First-principles data

bare β-Si3N4 (0001) surface, N atom (bonded to 2 C and Zr) of intact adsorbed Zr(NEtMe)4, coverage 0.67 per nm² by HSE06 ΔSCF on r2SCAN+rVV10 geometries (remark: its lab check passed, but had no case like this; the surface is metastable, as it has a lower form; partly dissociated, with a bond stretched by over 18%) => core-level N 1s binding energy (from the vacuum level of the adsorbate-free surface, calibrated to one measured line) 403.34 eV, core-level N 1s binding-energy shift (relative to the substrate's own line) 0.68 eV
amorphous HfO2 with 6.7 F per nm², N atom (bonded to N and O) of intact adsorbed N2O, coverage 0.84 per nm² by r2SCAN ΔSCF on r2SCAN+rVV10 geometries (remark: its lab check passed, but had no case like this; one small patch, and a learned potential made the glass; the surface is metastable, as it has a lower form; less sure, as electrons probably drifted into a level that the hole pulls down) => core-level N 1s binding energy (from the vacuum level of the adsorbate-free surface, calibrated to one measured line) 412.09 eV